Calculated properties

Compound  Symmetry  System  Functional  Result
AlSnO2  P1  -  r2SCAN+rVV10  ΔHf -2.42 eV/atom
Fe4CoB3  Fmm2  -  r²SCAN  shear modulus 136 GPa; elastic modulus 341 GPa
CF4  C2/c  -  r2SCAN+rVV10  magnetic moment 0.00 μB/atom
ZnPdV2O6  C2/m  -  r2SCAN+U  mass density 5.31 g/cm^3; formation energy ΔEcp relative to the most competing phases 53 meV/atom; electronic density of states at the Fermi level N(EF) 0.10 per eV per atom
Ti4ZnN2  Cmcm  -  PBEsol+DMFT at 600 K with a fixed double counting, paramagnetic  DMFT spectral gap in the paramagnetic state 0.0 eV; DMFT mass enhancement 1.20; Sommerfeld coefficient γ per formula unit from DMFT 6.7 mJ/(mol K²); largest equal-time local moment ⟨m_z²⟩^(1/2) from dynamical mean-field theory (DMFT) 1.60 μB; largest screened local moment along one axis from paramagnetic DMFT 0.10 μB
CaMn2Co5  P-3m1  -  r²SCAN  ΔHf -0.09 eV/atom
LiCr3N4  P6_3/mmc  spin-unpolarized  r²SCAN  shear modulus 175 GPa; elastic modulus 426 GPa
TiCuSi2  P4/nmm  -  r²SCAN  average volume per atom 13.6 Å³ per atom
Cu3AsTe4  I-42m  -  r2SCAN+rVV10  incompressibility 60 GPa
Hf2Nb2Mn6GaAl (0001)  P3m1  -  r²SCAN  surface energy γ 2.02 J/m^2
Rb3SmSb2  Ibam  spin-unpolarized  r2SCAN+rVV10  ΔHf -0.78 eV/atom
SrSn2As2  R-3m  -  r2SCAN+rVV10  ΔHf -0.66 eV/atom